Task: estimate the transition-state theory on rev-vdW-DF2//r²SCAN+rVV10 (no better than guessing on published processes) result for the initial uptake of tricarbonyl(trimethylenemethane)ruthenium after the inhibitor trimethoxy(propyl)silane (100 Pa; a full layer wherever it stays) on native molybdenum oxide, modeled as amorphous MoO<sub>3</sub> with 4.1 OH groups per nm², compared with amorphous SiO<sub>2</sub> with 4.1 OH groups per nm² (precursor gas at 10 Pa) (remark: this method missed its lab check on sticking probabilities; first steps on ideal surfaces, not a film's selectivity; one patch of a glass that a learned potential made; the limits are for a further step that takes 1 s or no time; the reference surface relaxed to a lower form; the slab has a lower form; this approach missed its lab check on selectivity; uptake on oxidised Mo is rough).
Answer: lower limit of log10 of the uptake rate on oxidised Mo over that on SiO<sub>2</sub> at 250 °C -0.1, lower limit of log10 of the uptake rate on oxidised Mo over that on SiO<sub>2</sub> at 350 °C -2.0, upper bound on log10(r<sub>ox</sub>-Mo/r_SiO<sub>2</sub>) at 250 °C 4.0 and upper bound on log10(r<sub>ox</sub>-Mo/r_SiO<sub>2</sub>) at 350 °C 5.6